First-principles data

Crystal, Symmetry, Method, Energy of mixing from Zn6S5Se and Mg6S5Se in the R3 structure [meV/atom]
Zn4Mg2S5Se, "P1, triclinic", DFT-HSE06, 3.543